{"formula": "zinc blende GeSi", "case": "Ta substituting for Si (TaSi)", "xc": "r2SCAN with HSE06 band edges", "remark": "further charges may be stable", "unpaired electrons (charge 0)": 1, "unpaired electrons (charge -1)": 0.00}
{"formula": "Al2BiSb", "sg": "I-42d", "case": "Sb on Al's site", "xc": "r2SCAN+rVV10 with HSE06 band edges", "unpaired electrons (charge +2)": 0.00, "unpaired electrons (charge +1)": 1, "unpaired electrons (charge 0)": 0.00, "unpaired electrons (charge -1)": 1}
{"formula": "AgAuIn₂O₄", "sg": "P-6m2", "case": "Ag antisite on the In site (AgIn)", "xc": "r2SCAN with HSE06 band edges", "remark": "further charges may be stable", "unpaired electrons (charge 0)": 2, "unpaired electrons (charge -1)": 1}
{"formula": "Sr₃Al₃Ge₂SbO₁₄", "sg": "P321", "case": "La substituting for Sr (LaSr)", "xc": "r2SCAN with HSE06 band edges", "unpaired electrons (charge +1)": 0.00, "unpaired electrons (charge 0)": 1, "unpaired electrons (charge -1)": 0.00}
{"formula": "CdIn4As4Se", "sg": "R3m", "case": "Cr on In's site, site 3a at 0 0 0.4", "xc": "r2SCAN+rVV10 with HSE06 band edges", "unpaired electrons (charge +1)": 2, "unpaired electrons (charge 0)": 3}
{"formula": "AgMg₂InSe₄", "sg": "I-42m", "case": "Zn substituting for In (ZnIn)", "xc": "r2SCAN+rVV10 with HSE06 band edges", "unpaired electrons (charge 0)": 1, "unpaired electrons (charge -1)": 0.00}
{"formula": "V2O3(SeO3)2", "sg": "P21/c", "case": "C on O's site, site 4e at 0.06 0.54 0.84", "xc": "r2SCAN+rVV10 with HSE06 band edges", "remark": "further charges may be stable", "unpaired electrons (charge +4)": 0.00, "unpaired electrons (charge +2)": 0.00, "unpaired electrons (charge +1)": 1, "unpaired electrons (charge 0)": 0.00}
{"formula": "ZnRh₂Se₄", "sg": "Fd-3m", "case": "vacancy on the Se sublattice (VSe)", "xc": "r2SCAN with HSE06 band edges", "unpaired electrons (charge +2)": 0.00, "unpaired electrons (charge +1)": 1, "unpaired electrons (charge 0)": 0.00, "unpaired electrons (charge -1)": 1}
{"formula": "Al₇BN₈", "sg": "Cm", "case": "As in an interstitial position (Asᵢ)", "xc": "r2SCAN with HSE06 band edges", "unpaired electrons (charge -2)": 1}
{"formula": "2H-molybdenum disulfide", "sg": "P6₃/mmc", "case": "W in an interstitial position (Wᵢ)", "xc": "r2SCAN+rVV10 with HSE06 band edges", "remark": "further charges may be stable", "unpaired electrons (charge +3)": 3, "unpaired electrons (charge -2)": 0.00}
{"formula": "SiSe2", "sg": "P21/c", "case": "B on Si's site, site 4e at 0.36 0.2 0.36", "xc": "r2SCAN+rVV10 with HSE06 band edges", "unpaired electrons (charge +1)": 0.00, "unpaired electrons (charge 0)": 1, "unpaired electrons (charge -1)": 0.00}
{"formula": "cassiterite (tin dioxide)", "case": "vacancy on the Sn sublattice (VSn)", "xc": "r2SCAN with HSE06 band edges", "unpaired electrons (charge -4)": 0.00}
{"formula": "double perovskite Ba₂YSbO₆", "sg": "Fm-3m", "case": "Zr substituting for Y (ZrY)", "xc": "r2SCAN with HSE06 band edges", "unpaired electrons (charge +1)": 0.00, "unpaired electrons (charge 0)": 1, "unpaired electrons (charge -1)": 0.00}
{"formula": "thortveitite-type indium disilicate", "case": "H in an interstitial position (Hᵢ)", "xc": "r2SCAN with HSE06 band edges", "unpaired electrons (charge +1)": 0.00, "unpaired electrons (charge 0)": 1, "unpaired electrons (charge -1)": 0.00}
{"formula": "Hf₂RuPdBi₂", "sg": "I-42d", "case": "vacancy on the Bi sublattice (VBi)", "xc": "r2SCAN with HSE06 band edges", "unpaired electrons (charge +1)": 0.00, "unpaired electrons (charge 0)": 1}
{"formula": "diamond-cubic germanium", "sg": "Fd-3m", "case": "Ta in an interstitial position (Taᵢ)", "xc": "r2SCAN with HSE06 band edges", "unpaired electrons (charge +1)": 0.00, "unpaired electrons (charge 0)": 1}
{"formula": "wurtzite-derived Mg₂SbN₃", "case": "O substituting for N (ON), 8b position, fractional coordinates 0.16, 0.17, 0.39", "xc": "r2SCAN with HSE06 band edges", "remark": "further charges may be stable", "unpaired electrons (charge +1)": 0.00, "unpaired electrons (charge 0)": 1}
{"formula": "Si₂Se₃S", "sg": "Cm", "case": "F substituting for S (FS)", "xc": "r2SCAN+rVV10 with HSE06 band edges", "unpaired electrons (charge +1)": 0.00, "unpaired electrons (charge 0)": 1, "unpaired electrons (charge -1)": 0.00}
{"formula": "AgMg2GaTe4", "sg": "I-42m", "case": "Ag vacancy", "xc": "r2SCAN+rVV10 with HSE06 band edges", "remark": "further charges may be stable", "unpaired electrons (charge 0)": 1, "unpaired electrons (charge -1)": 0.00}
{"formula": "lithium oxide (Li₂O)", "sg": "Fm-3m", "case": "vacancy on the Li sublattice (VLi)", "xc": "r2SCAN with HSE06 band edges", "remark": "further charges may be stable", "unpaired electrons (charge 0)": 1, "unpaired electrons (charge -1)": 0.00}
{"formula": "Nb₂MoO₈", "sg": "P1", "case": "interstitial O (Oᵢ)", "xc": "r2SCAN with HSE06 band edges", "unpaired electrons (charge +4)": 0.00, "unpaired electrons (charge +3)": 1, "unpaired electrons (charge +2)": 0.00, "unpaired electrons (charge +1)": 1, "unpaired electrons (charge 0)": 0.00, "unpaired electrons (charge -2)": 0.00}
{"formula": "Sr3P6O6N8", "sg": "P-3", "case": "O vacancy", "xc": "r2SCAN with HSE06 band edges", "remark": "further charges may be stable", "unpaired electrons (charge +2)": 0.00, "unpaired electrons (charge +1)": 1, "unpaired electrons (charge 0)": 0.00}
{"formula": "rock-salt CaSe", "sg": "Fm-3m", "case": "Se vacancy", "xc": "r2SCAN+rVV10 with HSE06 band edges", "remark": "further charges may be stable", "unpaired electrons (charge +2)": 0.00, "unpaired electrons (charge +1)": 1, "unpaired electrons (charge 0)": 0.00}
{"formula": "ZnGa₄As₄S", "sg": "R3m", "case": "vacancy on the Ga sublattice (VGa), on the 3a site, fractional coordinates 0, 0, 0.4", "xc": "r2SCAN with HSE06 band edges", "remark": "further charges may be stable", "unpaired electrons (charge -2)": 1, "unpaired electrons (charge -3)": 0.00}
{"formula": "InAlN₂", "sg": "Pmc2₁", "case": "vacancy on the In sublattice (VIn)", "xc": "r2SCAN with HSE06 band edges", "unpaired electrons (charge +3)": 0.00, "unpaired electrons (charge +1)": 0.00, "unpaired electrons (charge 0)": 3, "unpaired electrons (charge -1)": 2, "unpaired electrons (charge -2)": 1}
{"formula": "Mg₂Cd₂TeSe₃", "sg": "C2", "case": "N substituting for Te (NTe)", "xc": "r2SCAN+rVV10 with HSE06 band edges", "remark": "further charges may be stable", "unpaired electrons (charge 0)": 1, "unpaired electrons (charge -1)": 0.00}
{"formula": "La₃GaO₆", "sg": "Cmc2₁", "case": "N substituting for O (NO), on the 4a site, fractional coordinates 0, 0.45, 0.7", "xc": "r2SCAN with HSE06 band edges", "unpaired electrons (charge +3)": 2, "unpaired electrons (charge +2)": 1, "unpaired electrons (charge +1)": 0.00, "unpaired electrons (charge 0)": 1, "unpaired electrons (charge -1)": 0.00}
{"formula": "lanthanum sulfide (La₂S₃)", "sg": "Pnma", "case": "N substituting for S (NS), 4c position, (x, y, z) = (0.15, 0.25, 0.78)", "xc": "r2SCAN+rVV10 with HSE06 band edges", "unpaired electrons (charge +2)": 1, "unpaired electrons (charge +1)": 0.00, "unpaired electrons (charge -1)": 0.00}
{"formula": "AgAsTeO₆", "sg": "P-31c", "case": "As antisite on the Te site (AsTe)", "xc": "r2SCAN with HSE06 band edges", "remark": "further charges may be stable", "unpaired electrons (charge 0)": 1, "unpaired electrons (charge -1)": 0.00}
{"formula": "wittichenite (BiCu₃S₃)", "case": "Cr substituting for Cu (CrCu), on the 4a site, fractional coordinates 0.06, 0.17, 0.6", "xc": "r2SCAN with HSE06 band edges", "unpaired electrons (charge +2)": 3, "unpaired electrons (charge +1)": 4, "unpaired electrons (charge 0)": 5, "unpaired electrons (charge -1)": 4}
{"formula": "scheelite hafnium germanate", "case": "Nb substituting for Hf (NbHf)", "xc": "r2SCAN with HSE06 band edges", "unpaired electrons (charge +1)": 0.00, "unpaired electrons (charge 0)": 1, "unpaired electrons (charge -1)": 2}
{"formula": "BaAg₂O₂", "sg": "I4₁/amd", "case": "vacancy on the O sublattice (VO)", "xc": "r2SCAN with HSE06 band edges", "unpaired electrons (charge +2)": 0.00, "unpaired electrons (charge +1)": 1, "unpaired electrons (charge 0)": 0.00, "unpaired electrons (charge -2)": 0.00}